Calculated properties

DFT-r2SCAN gives Sn-site Al (Al(Sn)) in Co4Ga3Sn [R-3m] (1 out of 4) (remark: doubtful) a density of states within about 0.4 eV of the Fermi level of 0.375 states/eV per atom, a spin polarisation near the Fermi level of 11.44 %, a net spin moment of the cell of 8.458 μB and a largest spin moment on one atom of 0.969 μB.